bare Ru(0001), reaction Ru(dmpd)2 → C14H21Ru* + H* (by C-H scission; Ru(dmpd)2 = bis(2,4-dimethylpentadienyl)ruthenium) at a full inhibitor layer of acetic acid (bound by AcOH → C2H3O2* + ½ H2; 7.6 per nm²), less one molecule per cell,, 1.57 nm² cell; r²SCAN+rVV10; Bader charge on the reacting Ru atom in the transition state 0.07 e; Bader charge on the reacting C atom in the transition state -0.07 e; Bader charge on the reacting H atom in the transition state -0.14 e